DFT results

Compound, Symmetry, Case, Method, Remark, Result
barium ditelluride, I4/mcm, "arsenic substitutional on tellurium (As_Te), at the chemical potential limit most favorable to the defect", r²SCAN+rVV10 with HSE06 band edges, -, formation energy with the Fermi level at midgap 1.08 eV
LaNiGa₂, Cmmm, "neutral missing nickel atom (v_Ni), Ni-rich chemical potentials", r2SCAN meta-GGA, -, formation enthalpy 1.46 eV
PbSb2O6-type calcium metaantimonate, P3̄1m, missing oxygen atom (v_O), HSE06 hybrid DFT, further charges may be stable, (2+/0) defect level above the top of the valence band 2.55 eV; (2+/0) defect level below the bottom of the conduction band 2.24 eV; (0/−) defect level above the top of the valence band 4.52 eV; (0/−) defect level below the bottom of the conduction band 0.27 eV
Cd₀.₇₅Pb₀.₂₅S, P6₃mc, random solid solution, HSE06 hybrid DFT, "The cell didn't keep the structure that is given, since its atoms moved up to 1.5 Å from their sites, so its values are those of a distorted form", calculated energy gap including spin-orbit interaction 2.06 eV